Calculated properties

r2SCAN+rVV10 predicts that a loss peak (mostly the O-H stretch of weakly hydrogen-bonded OH bonded to Si) in the infrared difference spectrum (after less before, reacting groups only, field normal to the surface, 20 cm-1 line width) of the step O-H* + O-Ru(EtCp)* → (O)2Ru* + EtCpH (earlier: Ru(EtCp)(dmpd) binds at O-H and loses dmpd as Hdmpd; dmpd = 2,4-dimethylpentadienyl) on OH-terminated amorphous SiO2 (4.1 OH nm⁻²) (1.5 nm² cell) (remark: such values missed their lab check in r2SCAN+rVV10; one small patch, and a learned potential made the glass; the product may have lower forms) has a vibrational frequency in the harmonic approximation of 3745 cm^-1.